{"compound": "Al2In3AsSb4", "space_group": "R3m", "system": "P = 4.5 GPa", "method": "DFT (r2SCAN)", "a-axis lattice constant [Å]": 4.354, "c-axis length [Å]": 53.33, "density [g/cm³]": 5.464, "average nearest-neighbor distance [Å]": 2.621, "shortest bond length from As to its first coordination sphere [Å]": 2.409, "first-shell As bond distance (max.) [Å]": 2.634}